First-principles data

O vacancy with added F near the amorphous HfO$_2$/amorphous In$_3$GaZn$_2$O$_8$ interface (2.0 Å into the amorphous HfO2 from interface 1) was studied in HISS (remark: one site in one model; a lower structure may be missing; not checked against measurements), where its binding energy E$_b$ referenced to an isolated F atom, positive for a bound state, for the Fermi level at the valence band maximum of amorphous In$_3$GaZn$_2$O$_8$ equals 1.74 eV, its F binding energy with E$_F$ at midgap of a-In$_3$GaZn$_2$O$_8$ (free-atom reference, positive = bound) equals 3.34 eV and its energy released on binding a free F atom, with the Fermi level at the conduction-band minimum of amorphous In$_3$GaZn$_2$O$_8$ equals 4.93 eV.
Within r2SCAN+rVV10, the band of the antisymmetric Si-H stretch of SiH2 bonded to Ge and Si (one mode per cell) at the reacting site after the step Si2H6(g) → Si2H5* + H* (at neighbouring atoms of two dimers in one row (bare Ge and bare Ge)) on clean 2×1-reconstructed Ge(001) surface (2.6 nm² cell) (remark: the product may have lower forms) is found to have an ω$_{harm}$ of 2207 cm^-1, an anharmonic vibrational frequency in the Morse approximation of 2129 cm^-1 and a harmonic frequency ω of the deuterated analog (D for H) of 1594 cm^-1.
Within scalar-relativistic r2SCAN, the Ir + Au system (two neutral atoms in free space) (lowest electronic state found, spin-unrestricted) (remark: spin-contaminated, so the true ground state's may differ) is found to have a net number of unpaired spins at a separation of 0.6 Å of 0.00 and a net number of unpaired spins at a separation of 0.7 Å of 0.00.
The reaction Si-N + NH3 → Si-NH2 + H-N of one molecule with one Si-N bond in non-crystalline SiOCN with 11 atom % H (represented by Si$_{40}$O$_{40}$N$_{18}$C$_{10}$H$_{14}$) (at one 1.73 Å bond picked as typical, with the attacked Si bonded to 2 O, 1 N and 1 C, and the leaving N to 3 Si at angles of 116° and 118° to the bond) was studied in r2SCAN on r2SCAN+rVV10 geometries (remark: barely checked against measurements; the glass is a bond-switching model; probably about 0.2 eV too low, to judge by coupled cluster on molecules; the attacked bond doesn't fully break; a higher saddle may lie on the way), where its reaction barrier measured from the free molecule and the empty glass equals 2.45 eV and its E$_{TS}$ − E(lowest state of the molecule beside the bond) equals 2.86 eV.
Within r2SCAN+rVV10//rev-vdW-DF2, the surface reaction CH$_3$CH_ads → CH$_3$_ads + CH_ads on tetragonal WSi$_2$(112), Si termination (remark: the same calculation in rev-vdW-DF2 missed its lab check; the surface itself rearranges) is found to have an energy barrier for the surface reaction from the adsorbed initial state of 1.94 eV.
the reaction Mo(PF3)5* → Mo(PF3)4* + PF3* on Si-terminated tetragonal MoSi2(112) was studied in rev-vdW-DF2, where its d$_{TS}$(Mo-P), breaking bond equals 3.96 Å, its magnitude of the imaginary frequency at the transition state in the rigid-slab approximation equals 26 cm^-1, its q$_{Bader}$(ads) at the TS equals -0.40 e and its ZPE(TS) − ZPE(reactant state) equals -0.05 eV.
Within r2SCAN molecular dynamics, the recoil ejection of Ti from the surface of initially bare TiN(100), then modified (N replaced by O: 8.4 per nm²) (kick along the outward normal to the Ti atom, which has 2 Ti-N and 3 Ti-O bonds to the surface and lies 0.36 Å below the highest atom, 0.71 nm² cell at 0 K, one trajectory after a recoil of 6.922 eV) is found to have a site-projected magnetic moment of the Ti (atomic spheres) at 111.95 fs of 2.44 μB and a site-projected magnetic moment of the Ti (atomic spheres) at 142.83 fs of 2.49 μB.
Cp-covered Ir(111) (1.61 nm² cell) was studied in RPBE//rev-vdW-DF2 (remark: not checked against measurements), where its average formation energy per adsorbate with respect to CH$_4$ and H$_2$ gases, 4.3 adsorbates/nm² equals 7.13 eV.
the cleavage of chain-like *C6 into 2 *CCC on the Si-terminated (10$\bar{1}$2) facet of NbSi$_2$ (chain-C6: a chain of bare carbon atoms) was studied in harmonic transition-state theory on rev-vdW-DF2 (remark: this method missed its lab check on barriers; the surface itself rearranges), where its decadic logarithm of the forward rate coefficient in s⁻¹ at 200 °C equals -3.0, its decadic logarithm of the forward rate coefficient in s⁻¹ at 300 °C equals 0.1, its decadic logarithm of the forward rate coefficient in s⁻¹ at 400 °C equals 2.2 and its log10 of the reverse reaction rate per site in s⁻¹ at unit coverages and 300 °C equals -4.7.
Within scalar-relativistic MP2, the F + Si system (two neutral atoms in free space) (lowest electronic state found, classical scattering by the repulsive part of the potential, by centre-of-mass energy) (remark: not checked against measurements) is found to have a momentum transfer cross-section σ$_{mt}$ at a collision energy of 100 eV of 2.07 Å², a momentum transfer cross-section σ$_{mt}$ at a collision energy of 300 eV of 1.17 Å², a momentum transfer cross-section σ$_{mt}$ at a collision energy of 1000 eV of 0.478 Å² and a momentum transfer cross-section σ$_{mt}$ at a collision energy of 3000 eV of 0.191 Å².
the Ar + Sb system (two neutral atoms in free space) (lowest electronic state found, relative to the separate atoms) was studied in scalar-relativistic LDA (remark: not checked against measurements), where its interaction energy ΔE$_{int}$ at 1.2 Å equals 74.63 eV, its interaction energy ΔE$_{int}$ at 1.3 Å equals 51.14 eV, its interaction energy ΔE$_{int}$ at 1.4 Å equals 34.83 eV, its interaction energy ΔE$_{int}$ at 1.5 Å equals 23.65 eV, its interaction energy ΔE$_{int}$ at 1.6 Å equals 16.06 eV and its interaction energy ΔE$_{int}$ at 1.8 Å equals 7.488 eV.
Within r2SCAN on r2SCAN+rVV10 geometries, a surface O atom (bonded to Si, and to Hf of the adsorbate; 0.3 Å below the adsorbate-free surface's top heavy atom) beside the adsorbed product of the step O-HfCl3* + H2 → O-HfHCl2* + HCl (earlier: HfCl4 binds at O-H and loses Cl as HCl) on α-cristobalite SiO$_2$(101) slab with single (Q3) silanols at a coverage of 4.9 nm⁻² (coverage 0.61 per nm²) (remark: the product may have lower forms) is found to have a Q$_{Bader}$ of O (ground state) of -1.43 e and a Bader charge on O in the core-hole state, including the charge of the hole of -0.82 e.
Within HISS, interstitial Hf in monoclinic HfO2 (P21/c) (net spin 1 μB at charge +1 and 0 μB at charge 0, in a metastable form at charge +1) (remark: the host also self-traps holes; such values missed their lab check) is found to have a vertical emission energy for radiative capture of a hole by the defect in charge state 0 of 4.59 eV and a vertical optical ionization energy, hole to the valence band, initial charge state +1 of 6.20 eV.
gaseous Ru(CO)3(NH3)⁺ (cation of: amminetricarbonylruthenium) was studied in ωB97M-V//ωB97X-D3(BJ), where its lowest-energy spin multiplicity equals 2.
Within HSE06 ΔSCF on r2SCAN geometries, a Zn atom (neighbours O at 1.99, 2.08, 2.14 and 2.21 Å; H at 1.72 Å; nearest metal In at 3.05 Å; 1.72 Å from the defect) at an O vacancy holding one H (charge -1; as H on metal; the missing O was bonded to 2 Ga and 1 Zn; nearest metals Ga at 1.9 Å, Zn at 2.1 Å, Ga at 2.7 Å, Ga at 3.1 Å and Zn at 3.4 Å) in amorphous-phase InGaZnO$_4$ (remark: not checked against measurements; a learned potential made the glass; it may ionize in a larger cell; metals trap two of the electrons, and in HSE06 such forms are almost never as stable as charge +1; without the cell's charged background, about 0.2 eV higher per unit of positive charge) is found to have a ΔE$_B$(Zn 2p) with respect to the pristine-film Zn average of 0.13 eV.
The reaction Si(OH)(OtBu)3 → Si(OtBu)3* + OH* (Si(OH)(OtBu)3 = tris(tert-butoxy)(hydroxy)silane) on bare W(110) slab (1.13 nm² cell, gas at 10 Pa) was studied in transition-state theory on r2SCAN+rVV10 (remark: this method missed its lab check on sticking probabilities; crowded by its periodic images; the adsorbed molecule has a nearly broken bond; the saddle may be that of another motion), where its log₁₀ of the Arrhenius prefactor for the surface reaction starting from the adsorbed state, in s⁻¹, at 250 °C equals 12.8 and its log10 of the rate constant from the adsorbed state in s⁻¹ at 250 °C equals 11.9.
Within transition-state theory on rev-vdW-DF2//r2SCAN+rVV10, RuO4 adsorbed on a full inhibitor layer of acetylacetone (enol) (bound by Hacac → C5H7O2* + ½ H2; 2.5 per nm²), less one molecule per cell, on bare Ru(0001) (1.57 nm² cell, gas at 10 Pa) (remark: not checked against measurements; with estimated vibrations) is found to have a log10 of the equilibrium fractional coverage by the intact molecule at 250 °C, ignoring reactions of 0.0.
Within ωB97X-D3(BJ), gaseous CBr2I (name: dibromoiodomethyl radical) is found to have a C partial atomic charge (Hirshfeld) of -0.12 e, a partial charge per Br atom (Hirshfeld) of 0.03 e, an I partial atomic charge (Hirshfeld) of 0.07 e, a Hirshfeld N$_α$ − N$_β$ for the C atom of 0.61, a Hirshfeld spin on each Br of 0.13 and a Hirshfeld N$_α$ − N$_β$ for the I atom of 0.12.
Within r2SCAN+rVV10, Br-covered Pt(111) at a coverage of 11.2 Br atoms/nm², starting from the clean surface (0.80 nm² cell) (remark: a rebuilt layer, which a real surface needn't reach; r2SCAN+rVV10's magnetism here may be an artefact) is found to have an initial mean Bader charge on lifted surface Pt with 5 bonds to added Br of -0.06 e and a Bader charge after modification (mean), lifted surface Pt bonded to 5 added Br of 0.53 e.
a coherent epitaxial Os film on Fe(100) was studied in r2SCAN+rVV10, where its ε$_∥$ relative to fcc (100) at the same atomic volume (+ tensile, − compressive) equals 5.7 %.
Ag_Ni in NiAl(110) (Al/Ni-terminated, site depth 0.2 Å) was studied in r2SCAN+rVV10 on rescaled rev-vdW-DF2 geometries (remark: the same calculation in rev-vdW-DF2 missed its lab check on pure metals), where its Ag_Ni defect formation energy (μ_Ag from solid Ag, μ_Ni from ferromagnetic bulk Ni) equals 0.56 eV and its segregation energy relative to the equivalent site 4.2 Å below the surface (negative if this site is favored) equals -1.31 eV.
Within harmonic transition-state theory on rev-vdW-DF2, CH$_3$CH(CH$_2$)NC(CH$_2$)NC(CH$_3$)CH$_3$* dissociation into CH$_3$CH(CH$_2$)NC(CH$_2$)N* and CH$_3$CCH$_3$* on the Ni/Si-terminated NiSi(111) surface (remark: this method missed its lab check on barriers) is found to have a log10 of the reverse reaction rate per site in s⁻¹ at unit coverages and 300 °C of 3.7.
Within DFT (r2SCAN), grain-boundary Mn in fcc Cu (Σ17 symmetric tilt, (410) plane, [001] axis) (one solute atom per 0.79 nm²) (remark: this method missed its lab check) is found to have a min E$_{seg}$ vs. substitutional solute in bulk Cu (E$_{seg}$ < 0: segregation favored) of -0.58 eV.
Within DFT (r2SCAN), 4H-SiC (P63mc) with Sn on 6.25% of the C sites (3.0×10²¹ cm⁻³) (periodic array of neutral dopants, site beside 4 Si (hexagonal), at the undoped r2SCAN lattice, site symmetry 3m, no spin-orbit coupling) (remark: not checked against measurements; another form is close in energy, and other methods may prefer it; the doped cell is a semimetal; the conduction band edge is ill-defined) is found to have a shift on doping of the fourth-lowest level into which the conduction band edge splits of 0.498 eV and a spectral weight of the fourth-lowest level into which the conduction band edge splits of 29 %.
An O atom (bonded to 3 Ga; 3.19 Å from the defect) at interstitial H (charge +1; as a hydroxyl; nearest metals Ga at 2.4 Å, Ga at 2.5 Å, Ga at 2.6 Å, Ga at 2.7 Å and Ga at 3.2 Å) in amorphous Ga2O3 was studied in LAK on r2SCAN geometries (remark: such values missed their lab check; a learned potential made the glass), where its ¹⁷O quadrupolar coupling constant C_Q equals 5.50 MHz.
Within ωB97M-V//ωB97X-D3(BJ), the gas-phase ion-pair formation e⁻ + n-C4F9 → 1-C4F8⁺ + F⁻ + e⁻ (parent molecule: nonafluorobutyl radical) (remark: not checked against measurements) is found to have a 0 K thermochemical threshold energy of 9.32 eV.
Within HSE06 on r2SCAN+rVV10 geometries, polar orthorhombic (Pca21) Hf0.5Zr0.5O2 with La on 6.25% of the cation sites and compensating vacancies on 1.56% of the O sites ((001) film at -3% biaxial strain, one quasi-random Hf15Zr15La2O63 cell, uniform polarization reversal with oxygen crossing the cation planes, through Pbcm) is found to have a theoretical VBM–CBM gap (at the transition state) of 5.0 eV.
Within RPBE-D3//r2SCAN+rVV10, CH4 adsorbed on amorphous Al2O3 with 7.2 F per nm² (coverage 0.90 per nm², intact) (remark: not checked against measurements; one small patch, and a learned potential made the glass; the surface is metastable, as it has a lower form) is found to have an E$_{slab}$+ads − E$_{slab}$ − E$_{ads}$,free of -0.23 eV.
Within CCSD(T)//ωB97X-D3(BJ), the gas-phase dissociative electron attachment e⁻ + GaH2Me → GaH2⁻ + CH3 (remark: not checked against measurements) is found to have a 0 K thermochemical threshold energy of 2.05 eV.
The reaction MoCl5 → MoCl4(NH)* + Cl* (in which its Mo-Cl bond parts, with what it took from the surface in brackets) on AlN(0001), with NH2 on three in four of the top Al atoms and NH3 on the rest (1.00 nm² cell) was studied in HSE06-D3(BJ)//r2SCAN+rVV10 (remark: r2SCAN+rVV10 missed its lab check on barriers; includes a surface proton's move; other bonds change too; the polar slab has an unscreened field), where its barrier height measured from the adsorbed state equals 1.72 eV.
the Xe + Ir system (two neutral atoms in free space) (lowest electronic state found, relative to the separate atoms) was studied in scalar-relativistic r2SCAN (remark: not checked against measurements), where its interaction energy ΔE$_{int}$ at 0.4 Å equals 8804.8 eV, its interaction energy ΔE$_{int}$ at 0.45 Å equals 6128.2 eV, its interaction energy ΔE$_{int}$ at 0.5 Å equals 4420.5 eV, its interaction energy ΔE$_{int}$ at 0.6 Å equals 2465.5 eV, its interaction energy ΔE$_{int}$ at 0.7 Å equals 1424.6 eV and its interaction energy ΔE$_{int}$ at 0.8 Å equals 850.1 eV.
Within HSE06 ΔSCF on r2SCAN+rVV10 geometries, a Si atom (in ClH2Si; bonded to 2 H and Cl, and to Si of the surface) of the adsorbed product of the step Si-H* + SiH2Cl2 → Si-SiH2Cl* + HCl on (2×1)-reconstructed Si$_{0.5}$Ge$_{0.5}$(100) with each dimer atom capped by a single H (coverage 0.82 per nm²) (remark: not checked against measurements; one random arrangement of the alloy; the product may have lower forms) is found to have a Si 2p3/2 core-level shift relative to Si bonded to 2 H and 2 Cl in gas-phase SiH$_2$Cl$_2$ of -3.28 eV.